Calculated properties

An O atom (bonded to 1 Ga and 2 Zn; 3.05 Å from the defect) at an O vacancy (charge 0; the missing O was bonded to 2 Ga and 1 Zn; nearest metals Ga at 1.5 Å, Ga at 1.6 Å, Zn at 3.3 Å, Ga at 3.3 Å and Ga at 3.5 Å) in amorphous GaZnO_x (Ga/Zn = 2/1) was studied in LAK on r²SCAN geometries (remark: such values missed their lab check; a learned potential made the glass), where its ¹⁷O C_Q equals 3.60 MHz.
lithium- and gallium-codoped wurtzite ZnO, with 16.7% and 16.7% of cation sites occupied, respectively (fully relaxed, single Zn32Li8Ga8O48 SQS, single domain) was studied in LDA (remark: not checked against measurements), where its piezoelectric coefficient e33 equals 1.33 C/m2, its piezoelectric coefficient e31 equals -0.60 C/m2, its piezoelectric coefficient e15 equals -0.52 C/m2 and its substrate-clamped piezoelectric coefficient (e31,f) equals -1.26 C/m2.
gaseous SnH3Et (name: ethyltrihydridotin) was studied in G0W0@ωB97X-D3(BJ)//ωB97X-D3(BJ) (remark: not checked against measurements), where its electron binding energy of occupied level 8, numbered downward from the highest with degenerate levels taken together equals 20.4 eV and its electron binding energy of occupied level 9, numbered downward from the highest with degenerate levels taken together equals 24.2 eV.
the gas-phase reaction ScBr3 → ScBr2 + Br was studied in a collision-limit estimate on CCSD(T)//PBE0-D3(BJ) (remark: not checked against measurements; the program warned about an electronic state), where its upper bound on log10(k∞/s⁻¹) at 200 °C equals -33.4.
the (101) surface of anatase TiO2, initially clean, following adsorption of 7.8 HCl nm⁻² (1.16 nm² surface cell) was studied in r²SCAN+rVV10 (remark: a rebuilt layer, which a real surface needn't reach; from a provisional projection), where its avg. ICOHP (O–Ti back bonds, intact), after modification, surface O bound to 1 added H equals -3.94 eV.
The ligand transfer F* + SiCl2(CH3)2 → Cl* + SiFCl(CH3)2, which hands Cl to a top Sc atom (originally bonded to 6 F) on sixfold-coordinated site on ScF3(100) (1.62 nm² surface cell) was studied in ωB97M-V//r²SCAN+rVV10 (remark: r2SCAN+rVV10 missed its lab check on barriers; a lower path may exist; a more strongly bound state lies off this path; other bonds change too; the barrier may be largely the molecule's release from another site; the saddle covers only part of the step), where its overall energy barrier, desorption included (largest energy rise from any state to any later state) equals 1.03 eV.
Within RPBE on rescaled r²SCAN geometries, a freestanding 0.84 nm thick membrane with (100) surface orientation, made of cubic AlSc (Pm-3m) (5 atomic layers, symmetric Al termination) is found to have a density of states at the Fermi level of 0.472 states/(eV atom).
Within B3LYP-D4/C-PCM, the fourth transition state in the aqueous cleavage of the Si-Si bond of SiHF-Si on an edge of a ten-atom cage cut from silicon and capped with H, as on a (100) face (a cluster model of silicon) by NH2O⁻ (3 further explicit waters, etchant at 1 mol/L, associative path; at this point: H transfer) is found to have a silicon–silicon separation along the bond to the leaving group of 4.428 Å and a magnitude of the imaginary frequency ν‡ of 1073 cm-1.
Within harmonic transition-state theory on RPBE//rev-vdW-DF2, the surface reaction Pt(cyclo[CCHCHCHCH])(CH3)3_ads → Pt(CH3)3_ads + cyclo[CCHCHCHCH]_ads on Pt(111) (remark: the saddle has no imaginary mode on a rigid slab) is found to have a log10 of the reverse rate constant in s⁻¹ at 300 °C, per site at unit coverages of 9.7.
Within r²SCAN on r²SCAN+rVV10 geometries, a Cl atom (in Cl3W; bonded to W, and to W of the surface; one of 2 alike) of the adsorbed product of the step WCl4* → WCl3* + Cl* (earlier: WCl5 dissociates at its bond to Cl) on W(110) (clean surface) (coverage 0.88 × 10¹⁴ cm⁻²) (remark: the product may have lower forms) is found to have a ground-state Bader charge of Cl of -0.60 e, a final-state Bader charge of Cl, including the core-hole charge of -0.06 e, an adsorbate Bader electron gain in the core-hole state (overstates charge transfer) of 0.74 and an initial-state ΔBE(Cl 2p3/2) range across like atoms (max − min) of 0.33 eV.
Within DD-r²SCAN, a substitutional Zn impurity at the Al site next to a substitutional Zr impurity at the Al site in alpha-Al2O3 (ground-state structure at each charge state q) (remark: the supercell may bias an open shell's anisotropy; not checked against measurements) is found to have a change in formation energy per unit tensile biaxial strain in the (001) plane for charge state -1 with the Fermi level at the valence band maximum of -600 meV/%, a minimum ∂E_form/∂ε over orientations, uniaxial tension along [100] with lateral relaxation, charge state -1, Fermi level at Ev of -235 meV/% and a max ∂E_form/∂ε for [100] uniaxial stress, tension positive, maximum taken over orientations, charge state q = -1, εF = VBM of -197 meV/%.
the reaction Ir(C2H4)2(acac)(g) + 13/2 H2(g) → Ir(s) + 2 CO(g) + 7 CH4(g) (acac: acetylacetonate) was studied in ωB97M-V with measured sublimation enthalpies (remark: this method missed its lab check), where its 298 K reaction enthalpy equals -5.47 eV.
Within GGA-PBEsol, vacancy-assisted diffusion of substitutional Li on Zn sites in zinc-blende ZnS (F-43m) (path: the lowest for long-range travel, charge -3) (remark: the pair may not be bound; not checked against measurements) is found to have a lowest principal component of the activation elastic dipole tensor, transition state minus the orientation average of the ground state (positive if the crystal expands) of -3.8 eV, an intermediate principal component of the activation elastic dipole, saddle point minus orientation-averaged ground state (positive if it expands the crystal) of -1.0 eV and a largest eigenvalue of ΔPij = Pij(saddle) − ⟨Pij(ground state)⟩ averaged over orientations (positive for lattice expansion) of 2.5 eV.
Within DD-PBE0 on HSE06 geometries, a substitutional C impurity at the N site next to a substitutional Mg impurity at the Al site in wurtzite AlN (P6_3mc) (charge 0, spin 1, about Cs symmetry, nucleus: N with 4 Al at 1.88 to 1.90 Å, 2.97 Å from the atom with the most spin, mean of 2 alike) (remark: the ground state is unsure) is found to have an isotropic hyperfine parameter A_iso of ¹⁴N of 3.33 MHz, a ¹⁴N anisotropic hyperfine constant b (A∥ = a + 2b) of 1.84 MHz and a ∫(ρ↑ − ρ↓) dV over the atom's Voronoi cell of 0.063 electrons.
a-La2O3/a-SiO2 interface with a nearby oxygen vacancy (at a depth of 5.8 Å in amorphous La2O3 from interface 2, 3-fold coordinated by La) was studied in HSE (remark: one site in one model; the glass itself may hold the carrier; this method missed its lab check), where its vertical charge transition level above the VBM of amorphous La2O3 (charge 0 → +1) equals 3.50 eV, its energy gained by relaxing the defect in charge state +1 from the geometry of charge state 0 equals 0.75 eV and its ΔQ between the relaxed geometries of charge states +1 and 0 equals 4.7 amu^½ Å.
(0001)-oriented wurtzite ZnO between shorted (111)-oriented copper electrodes (8 cation planes thick, fcc Cu strained to fit the film, abrupt single-domain model, at the interface that the polarization points toward) was studied in r²SCAN+rVV10 (remark: not checked against measurements), where its interplanar distance from the film's interfacial cation layer to the nearest electrode plane equals 2.27 Å, its out-of-plane buckling of the electrode's atomic layer adjacent to the film equals 0.23 Å, its σ_Bader (electrode half next to the interface) equals -1.25 e/nm², its mean O Bader charge (outermost O sites of the film) equals -1.25 e and its Δz_max of the film's O beyond its outermost cations equals -0.69 Å.
the breakup of surface-bound CH3OH into adsorbed CH3 and OH fragments on the (110) face of molybdenum already carrying 2.9 (CH3)3CN per square nanometer (surface cell area 1.75 nm²) was studied in r²SCAN+rVV10//rev-vdW-DF2 (remark: the same calculation in rev-vdW-DF2 missed its lab check on clean surfaces' barriers; a structure isn't fully relaxed; a lower path, on which other bonds change too, may exist), where its activation energy (Ea) relative to the adsorbed reactant state equals 1.11 eV, its reverse reaction barrier with respect to separately adsorbed products equals 3.43 eV and its transition-state level on the energy profile, with the gas-phase reactant as zero equals 0.54 eV.
The etch step (*O)SiF3 + HF(g) + NH3(g) → *OH + NH3(g) + SiF4(g) (HF breaking the last Si-O back bond, with NH3 as the proton's relay; once the site has reacted with 2 HF) on a-SiO2 with a surface fluorine concentration of 4.1 at./nm² (Si center with bond distances of 1.56, 1.57 and 1.57 Å to F and 1.60 Å to O before reaction, 1.60 Å bond cleaved, 1.45 nm² simulation cell) was studied in r²SCAN+rVV10 (remark: this method missed its lab check on barriers; a barrierless path may exist; a higher saddle may lie on the way; one patch of a glass that a learned potential made; one site of one small amorphous model; the saddle covers only a later part of the step; the surface is metastable, as it has a lower form), where its ΔE‡ measured from the separated reactants equals -0.90 eV.
thermal atomic layer deposition of RuAl from RuCl4 followed by Al(CH3)3 on the mixed Al/Ru-terminated RuAl(110) surface (doses: 10 Pa for 2 s then 100 Pa for 10 s, with 5 s purges) was studied in a mean-field microkinetic model on r²SCAN+rVV10//rev-vdW-DF2 (worse than guessing on published processes) (remark: this model missed its lab check; growth from the precursor alone may be false; the precursor may be bound too weakly, as this method favours another spin; saturation is unsure, as dense layers rebuild the surface; the slab's lower magnetic state isn't used; no growth of RuAl, with solid C favoured; that may be false, as this functional puts deposition too far uphill; the outcome rests on a by-product's vapour pressure, which is very unsure), where its net Al atom uptake per ALD cycle at 400 °C equals 0.00 atoms/nm² and its net Ru atom uptake per ALD cycle at 400 °C equals 0.00 atoms/nm².
A Zn atom (bonded to 4 O at 1.92 to 2.13 Å) in amorphous Ga-Zn oxide (Ga:Zn = 5:1) (defect-free, quenched sample 6) was studied in HSE06 on r²SCAN geometries (remark: such values missed their lab check; a learned potential made the glass), where its ⁶⁷Zn NMR quadrupolar coupling parameter C_Q equals 23.9 MHz.
The reaction Hf-O + H2S → Hf-SH + H-O of one molecule with one Hf-O bond in amorphous-phase HfSiO4 (transition-state structure, one representative bond of initial length 2.06 Å between the attacked Hf (bound to 6 O) and the departing O (bound to 3 Hf, at 111° and 115° to the bond)) was studied in r²SCAN+rVV10 (remark: a learned potential made the glass; other bonds change too; the attacked bond doesn't fully break), where its imaginary-mode wavenumber with the rest of the host held rigid equals 621 cm-1, its d(Hf–O) between the attacked and leaving atoms equals 2.14 Å, its distance of the molecule's sulfur atom from the attacked hafnium atom equals 3.20 Å, its d(S_molecule–H_transferred) equals 1.66 Å and its distance between the leaving-group oxygen and the transferring hydrogen equals 1.18 Å.
Within PBE0-D3(BJ)/SMD//B3LYP-D4 with no outer waters, the aqueous conversion of [Bi(C2H7O7P2)(H2O)7]²⁺ (dodecahedral, singlet, ligand bound by 1 phosphoryl O, protonated at alcohol O and phosphoryl O ×3) to [Bi(C2H7O7P2)(H2O)5]²⁺ (capped trigonal prismatic, singlet, ligand bound by 2 phosphoryl O, protonated at alcohol O and phosphoryl O ×3) (balanced by liquid water; ligand, in any protonation state: 1-hydroxyethane-1,1-diphosphonate) (remark: not checked against measurements) is found to have a change in standard Gibbs free energy at 25 °C of -2.5 kJ mol⁻¹.
Within r²SCAN+rVV10, polar orthorhombic (Pca21) ZrO2 with La on 3.12% of the cation sites, Sc on 3.12% of the cation sites and compensating vacancies on 1.56% of the O sites (stress-free, one quasi-random Zr30LaScO63 cell, uniform polarization reversal through the tetragonal structure) (remark: this method missed its lab check; real films switch at far lower fields) is found to have an intrinsic coercive field for forward switching, from the steepest slope of the energy path of 8.6 MV/cm and an intrinsic Ec from the steepest slope of the path (backward) of 4.6 MV/cm.
a stack of two identically oriented CdBr2 monolayers arranged as AbC AbC (atomic planes listed from the bottom, A/B/C for anions and a/b/c for cations) was studied in rev-vdW-DF2 (remark: not checked against measurements), where its VB edge position relative to E_vac on the upper side equals -7.315 eV and its CBM vs. vacuum (top surface) equals -4.408 eV.